When SrAgScSe3 (Pnma) is calculated with HSE06, the calculated Eg is 1.70 eV.
When Li8AmO6 (R-3, no. 148) is calculated with HSE06, the calculated Eg is 2.59 eV.
We ran HSE06 on TbAl3(BO3)4 (terbium aluminum borate) (R32, no. 155) (remark: 4f levels left out) and found that its calculated Eg is 7.43 eV.
When Sr3Al2N4 (C2/c, no. 15) is calculated with HSE06, the calculated Eg is 3.18 eV.